Calculated properties

Compound & Symmetry & Case & Theory & Phonon frequency below which 50% of the heat is carried [cm⁻¹] & Phonon frequency below which 90% of the heat is carried [cm⁻¹] \\
\hline
Si & C2/m & at 300 K & DFT (r2SCAN) & 86 & 194 \\
monoclinic hafnium oxide & - & at 600 K & DFT (r2SCAN) & 81 & 357 \\